Computed values

Compound	Method	Remark	log10 of the forward rate coefficient in s⁻¹ at 200 °C	log10 of the forward rate coefficient in s⁻¹ at 300 °C	log10 of the forward rate coefficient in s⁻¹ at 400 °C
the reaction Rh(cyclo[CCHCHCHCH])(CH2CHCHCH2)* → Rh(CH2CHCHCH2)* + cyclo[CCHCHCHCH]* on Rh(100)	harmonic transition-state theory on r2SCAN+rVV10//rev-vdW-DF2	the same calculation in rev-vdW-DF2 missed its lab check on barriers; an adsorbate's ring lies on the surface, and has nearly left its metal	4.0	5.5	6.5